Q: What does DFT-LDA give for YCu2Al3 (P6/mmm, No. 191)?
A: The formation energy is -0.47 eV per atom.

Q: What does r²SCAN give for K2NaLiTeSe (I2_12_12_1, No. 24)?
A: The electron effective mass m* is 0.27 m_0.